Crystal  System  Method  Remark  Result
CH2C(O)O on O-precovered Ir(111) (9.7 O/nm²)  surface cell area 1.03 nm²  RPBE//rev-vdW-DF2  the same calculation in rev-vdW-DF2 missed its lab check on clean surfaces; the layer rearranges into a higher form than its reference, and a lower one may exist; the search may have missed a lower arrangement of the layer  formation energy referenced to gas-phase CH4, H2O and H2 5.06 eV; weakening of adsorption relative to the clean surface (positive if weaker) 1.38 eV
OSG (SiCOH) with one methyl group per three Si atoms (modeled as Si30C10O55H30)  reaction Si-O + H2O → Si-OH + H-O of one molecule with one Si-O bond, single 1.62 Å bond picked for low TS energy, attacked Si 4-fold coordinated by O, leaving O 2-fold coordinated by Si, bond angle at that O 122°  r²SCAN+rVV10  not checked against measurements; the glass is a bond-switching model  encounter complex energy relative to the infinitely separated molecule and glass -0.42 eV
α-quartz SiO2  C interstitial defect (C_i), charge -1, spin 1/2, about C1 symmetry, nucleus: O with 2 Si at 1.61 to 1.63 Å, 2.87 Å from the atom with the most spin, the lower in isotropic coupling's size of 2 such  PBEsol on HSE06 geometries  -  ¹⁷O isotropic hyperfine coupling constant -3.72 MHz; ¹⁷O dipolar hyperfine coupling T (A∥ = a_iso + 2T) -1.67 MHz; nuclear quadrupole coupling constant of ¹⁷O -4.96 MHz; net unpaired spin inside the atomic Voronoi polyhedron 0.013 electrons
clean amorphous InGaZnO4 surface  etch step *Ga + *OH + HCl(g) → *Ga-Cl + H2O(g) (HCl turning OH into H2O, with its Cl going to Ga; once the site has reacted with 1 HCl), 1.16 nm² surface cell  r²SCAN+rVV10  not checked against measurements; one patch of a glass that a learned potential made; other bonds change too  reaction energy ΔE = E(separated products) − E(separated reactants), best site found -0.66 eV
amorphous Al2O3 with 7.2 OH per nm²  bis(ethylcyclopentadienyl)ruthenium adsorbed on a full inhibitor layer of aniline (bound by aniline + OH* → C6H6N* + H2O; 4.5 per nm²), less one molecule per cell,, 1.11 nm² cell, gas at 10 Pa  transition-state theory on r²SCAN+rVV10  not checked against measurements; crowded by its periodic images; one patch of a glass that a learned potential made; the slab has a lower form; with estimated vibrations  base-10 logarithm of the equilibrium fractional coverage of the intact adsorbate at 250 °C, without reactions -8.1
gas-phase reaction BCl3(thf) → BCl3 + THF  thf: tetrahydrofuran  ωB97M-V//PBE0-D3(BJ)  this method missed its lab check  DH_298 (bond dissociation enthalpy) 76.8 kJ/mol; G(products) − G(reactants) at 298 K and 1 bar 25 kJ/mol; G(products) − G(reactants) at 500 K and 1 bar -10 kJ/mol; G(products) − G(reactants) at 700 K and 1 bar -44 kJ/mol
Σ = 3 (552)_1/(112)_2 asymmetrical [1-10] tilt boundary in b.c.c. molybdenum  -  LAK + Landauer transport  the same calculation in r2SCAN missed its lab check  ASR (area-specific resistance) 0.918 fΩ m²; mean electron reflectivity seen from the (552) grain 51.1 %; mean electron reflectivity seen from the (112) grain 51.6 %; area-normalized Landauer conductance 0.5592 ×10¹⁵ S/m²
CoCp(CO)2 adsorbed on Ru(0001), with a full layer of H in fcc hollows  non-dissociative adsorption, θ = 0.99 nm⁻²  vdW-DF2  not checked against measurements  E_ads (negative for stable adsorption) -0.53 eV
C_Si in ZrSi2(021) (Si termination, depth 0.4 Å)  axes c < a < b, C relaxes off the site  RPBE on rescaled rev-vdW-DF2 geometries  the same calculation in rev-vdW-DF2 missed its lab check on pure metals; metastable, as the impurity lies lower away from the site  ΔEf(C_Si) vs. CH4(g) − 2 H2(g) and solid Si 3.45 eV; E_seg (vs. equivalent site 5.3 Å deep, negative when this site is preferred) -1.18 eV
β-phase Ga2O3 (C2/m) doped on Ga sites to Hf/(Hf + Ga) = 1.67 at.% (6.3×10²⁰ Hf atoms/cm³)  uncharged dopants in a regular array, each next to 6 oxygen atoms, r2SCAN lattice as before doping, SOC ignored  TASK on r²SCAN geometries  not checked against measurements  Fermi energy measured from the bottom of the conduction band in the dopant-free host with as many added electrons and a uniform neutralizing background 0.776 eV
the gas-phase reaction HfI4 + SiH3NHSiH3 → Hf(N(SiH3)2)I3 + HI  second reactant: a molecular model of an imide bridge; surface modeled: silicon nitride  transition-state theory with Eckart tunneling on ωB97M-V//ωB97X-D3(BJ)  not checked against measurements; another of the model's groups binds in the highest saddle, which may lie too low  log10 of the per-collision reaction probability at 100 °C in the high-pressure limit -14.6; log10 of the per-collision reaction probability at 200 °C in the high-pressure limit -12.8; log10 of the per-collision reaction probability at 300 °C in the high-pressure limit -11.5; log10 of the per-collision reaction probability at 400 °C in the high-pressure limit -10.6
beta-Si3N4  Ir substituting for Si (IrSi)  HSE  -  nearest-neighbor Ir-N distance (charge state +1) 1.81 Å; Ir displacement from the ideal lattice site, charge state +1 0.29 Å; nearest-neighbor Ir-N distance (charge state 0) 1.86 Å; Ir displacement from the ideal lattice site, charge state 0 0.37 Å; nearest-neighbor Ir-N distance (charge state -1) 1.94 Å; Ir displacement from the ideal lattice site, charge state -1 0.34 Å